{"formula": "PtCuSb4", "sg": "P21/c", "xc": "r2SCAN", "formation enthalpy [eV/atom]": -0.2}
{"formula": "Al4Gd4O11", "sg": "P1, #1", "xc": "r2SCAN shifted to the HSE06 gap", "n(0)": 2.13, "high-frequency dielectric constant": 4.54, "refractive index n (λ = 589 nm)": 2.23, "long-wavelength refractive-index anisotropy": 0.083, "optical birefringence at 589 nm": 0.128, "threshold energy for direct absorption of 1 per micrometer [eV]": 2.67}
{"formula": "BaLaRh4", "sg": "F-43m, #216", "xc": "r2SCAN", "DOS at EF [per eV per atom]": 0.74}
{"formula": "Ca3Pd2Sn4", "sg": "C2/m, #12", "xc": "r2SCAN", "C_abs/V of a small sphere in water (400–700 nm) [μm²/μm³]": 18, "C_abs/V of a small sphere in water (700–1350 nm) [μm²/μm³]": 6.6}
{"formula": "AuNi2PdSc4", "sg": "R-3m, #166", "xc": "r2SCAN", "distance between the nearest scandium and nickel atoms [Å]": 2.74, "distance between the nearest scandium and palladium atoms [Å]": 2.78, "distance between the nearest scandium and gold atoms [Å]": 2.83}
{"formula": "Ba2NpO6Pb", "sg": "C2/m, #12", "xc": "r2SCAN+U", "total magnetic moment per atom [μB/atom]": 0.0}
{"formula": "Ga2HgI8Rb", "sg": "P-3, #147", "xc": "r2SCAN+rVV10", "Hg-site μ_spin magnitude (incl. SOC) [Bohr magnetons]": 0.31}
{"formula": "Ba4Ir3O12Ta", "sg": "R-3m, #166", "xc": "r2SCAN", "DOS effective mass md* of the conduction band [m0]": 0.99, "conduction band effective density of states Nc at 300 K [cm⁻³]": 2.5e+19, "spacing of the two lowest CBs [eV]": 1.94, "hole mass [m0]": 2.4, "mh* (DOS) [m0]": 4.7, "effective valence band density of states (300 K) [cm⁻³]": 2.6e+20}
{"formula": "strontium dicarbide-II", "xc": "r2SCAN", "dE_g/dP [meV/GPa]": -84.8, "calculated slope of Eg versus the natural logarithm of volume [eV]": 3.97, "calculated dE_g^dir/d ln V [eV]": 4.20, "incompressibility K [GPa]": 46.9}
{"formula": "Ag2ZnGeTe4", "sg": "I-42m", "xc": "r2SCAN+rVV10", "R(450 nm) [%]": 33, "R(550 nm) [%]": 28, "R(633 nm) [%]": 29, "R(650 nm) [%]": 29}
{"formula": "Fr2CuCrS4", "sg": "Fddd", "xc": "r2SCAN+rVV10", "DOS at EF [per eV per atom]": 0.49}
{"formula": "AsLaS", "sg": "I4/mmm, #139", "xc": "r2SCAN", "DOS at EF [per eV per atom]": 0.088}